DFT results

DFT-PBEsol predicts that MgZn3F8 (Immm) (remark: doubtful) has a hole mass (harmonic mean over directions) of 1.944 m_e.